We ran vdW-DF3-opt1 on Cu8WCr in P2/m, no. 10 (remark: doubtful: the cell and its end members may not have kept one structure) and found that its energy of mixing from WCu4 and CrCu4 in the R-3m structure is -12.17 meV/atom.